Calculated properties

ordered HfS0.5Se0.75Te0.75 (space group P3m1) (+1% [1-100] uniaxial strain) was studied in PBE+D3(BJ), where its average strain perpendicular to the loading direction equals -0.206 %.
Within PBEsol, Co3Cu3FeNb (space group P-4m2) (-1.2% [001] uniaxial strain) is found to have an average strain perpendicular to the loading direction of 0.458 %.